{"compound": "NbSSe", "space_group": "P-6m2", "system": "Bi_Nb (next to 6 S), 1/8 substitution", "method": "DFT-LDA", "density of states within about 0.4 eV of the Fermi level [states/eV per atom]": 0.565}